With DFT-PBE, we obtain for TiSiC2 in Cm, no. 8 (at 6 GPa) a hole mass (harmonic mean over directions) of 0.796 m_e.
With GFN1-xTB (tight binding), we obtain for In4PAs2Sb in Amm2 (+1.6% uniaxial strain along [010]) an energy relative to the unstrained cell of 0.666 meV/atom and a uniaxial stress, positive in tension of 0.461 GPa.
With DFT-PBEsol, we obtain for CsCl-type rubidium iodide (+1% biaxial strain in the (001) plane) an energy relative to the unstrained cell of 0.651 meV/atom and a mean in-plane stress, positive in tension of 0.329 GPa.
With DFT-PBEsol, we obtain for H2TeO3 in P1, no. 1 a lattice constant a of 4.619 Å, a lattice constant b of 5.052 Å, a lattice constant c of 5.942 Å, a density of 4.477 g/cm³, a mean distance to the nearest neighbour of 1.249 Å and a shortest distance from H to its first shell of neighbours of 1.024 Å. Experiment gives H2TeO3 (phase not stated) a density of 3 g/cm³ (298 K).